We ran AM05 on Li3Si [Pm-3m, #221] and found that its density of states within about 0.2 eV of the Fermi level is 0.517 states/eV per atom and its mean Fermi velocity is 6.518 10⁵ m/s.